DFT results

We ran BEEF-vdW on a slab model of the (001) surface of ScNbGe (about 7 Å thick (on the ordered crystal's own axes)) and found that its near-Fermi-level density of states (DOS, window half-width ≈ 0.2 eV) is 1.069 states/eV per atom. When the PtAl4Si (10-10) surface (R-3m) (4.9 Å film) is calculated with GGA-PBEsol, the near-Fermi-level density of states (DOS, window half-width ≈ 0.2 eV) is 0.461 states/eV per atom. When a 2D sheet of Zr2NbSe6 (C2/m) (2 layers) is calculated with r2SCAN+SOC, the near-Fermi-level density of states (DOS, window half-width ≈ 0.2 eV) is 0.364 states/eV per atom. We ran GGA-PBEsol on the Nb2VMo (110) surface (F-43m) (6.7 Å film) and found that its near-Fermi-level density of states (DOS, window half-width ≈ 0.2 eV) is 1.193 states/eV per atom. When the Co3Al (11-20) surface (P-6m2) (3.8 Å film) is calculated with GGA-PBEsol, the near-Fermi-level density of states (DOS, window half-width ≈ 0.2 eV) is 1.387 states/eV per atom, the spin polarisation in the vicinity of the Fermi level is -55.58 % and the largest local spin magnetic moment μ_spin is 1.885 μB. When the MgZr3Pt2PdAl2 (010) surface (Amm2) (12.4 Å film) is calculated with LDA, the near-Fermi-level density of states (DOS, window half-width ≈ 0.2 eV) is 0.777 states/eV per atom. We ran r2SCAN+SOC on Ca2PdCuAl4 (Amm2) and found that its near-Fermi-level density of states (DOS, window half-width ≈ 0.2 eV) is 0.385 states/eV per atom. When the MgMnPd6 (100) surface (I4mm) (7.8 Å film) is calculated with GGA-PBEsol, the near-Fermi-level density of states (DOS, window half-width ≈ 0.2 eV) is 0.908 states/eV per atom, the spin polarisation in the vicinity of the Fermi level is 3.74 % and the largest local spin magnetic moment μ_spin is 4.084 μB. When the Hf2TiMoN2 (010) surface (Amm2) (14.9 Å film) is calculated with r²SCAN, the near-Fermi-level density of states (DOS, window half-width ≈ 0.2 eV) is 0.591 states/eV per atom. We ran r²SCAN on the Ru2IrCo (11-20) surface (P-6m2) (5.3 Å film) and found that its near-Fermi-level density of states (DOS, window half-width ≈ 0.2 eV) is 1.161 states/eV per atom, its spin polarisation in the vicinity of the Fermi level is 9.06 % and its largest local spin magnetic moment μ_spin is 2.143 μB. We ran LDA on a (110) film of ScPtAgZn (about 9 Å thick, with Cd for the outermost Ag) (remark: doubtful) and found that its near-Fermi-level density of states (DOS, window half-width ≈ 0.2 eV) is 0.625 states/eV per atom. When the Pt2PdSn6 (10-10) surface (P-3m1) (7.9 Å film) is calculated with r²SCAN (remark: doubtful), the near-Fermi-level density of states (DOS, window half-width ≈ 0.2 eV) is 0.518 states/eV per atom.